First-principles data

| Crystal | Case | Theory | Remark | Initial-state O 1s binding-energy shift (relative to its element's mean in the defect-free film) [eV] | Initial-state O 1s binding-energy shift (relative to the same atom without the defect) [eV] |
|---|---|---|---|---|---|
| low-density a-InGaZnO4 (ρ = 4.75 g/cm³) | O atom (bonded to 2 Ga and 1 Zn; 2.74 Å from the defect) at an O vacancy (charge 0; the missing O was bonded to 2 Ga and 1 Zn; nearest metals Zn at 1.3 Å, Ga at 1.6 Å, Ga at 1.7 Å, Ga at 3.5 Å and In at 3.8 Å) | DFT-r2SCAN | not checked against measurements; a learned potential made the glass; with the core hole its sign may differ | 0.19 | 0.06 |